{"formula": "HfSe2/WTe2 vdW heterojunction", "xc": "r²SCAN+rVV10 with HSE06 band edges", "remark": "unreliable, as it has next to no gap", "electron barrier from the lower sheet into the upper [eV]": -1.07}
{"formula": "PtSSe/phosphorene vdW heterojunction", "xc": "r²SCAN+rVV10 with HSE06 band edges", "electron barrier from the lower sheet into the upper [eV]": -0.0263}
{"formula": "ZrSe2/HfS2 vdW heterojunction", "xc": "r²SCAN+rVV10 with HSE06 band edges", "electron barrier from the lower sheet into the upper [eV]": -0.0593}
{"formula": "WSe2/ZrS2 vdW heterojunction", "xc": "r²SCAN+rVV10 with HSE06 band edges", "electron barrier from the lower sheet into the upper [eV]": 1.43}
{"formula": "WSTe/HfS2 vdW heterojunction", "xc": "r²SCAN+rVV10 with HSE06 band edges", "remark": "unreliable, as it has next to no gap", "electron barrier from the lower sheet into the upper [eV]": 1.34}
{"formula": "MoTe2/WS2 vdW heterojunction", "xc": "r²SCAN+rVV10 with HSE06 band edges", "electron barrier from the lower sheet into the upper [eV]": 0.0701}
{"formula": "Bi2Te2S/GeH vdW heterojunction", "xc": "r²SCAN+rVV10 with HSE06 band edges", "electron barrier from the lower sheet into the upper [eV]": -1.75}
{"formula": "In2Se3-up/GaS vdW heterojunction", "xc": "r²SCAN+rVV10 with HSE06 band edges", "electron barrier from the lower sheet into the upper [eV]": -1.83}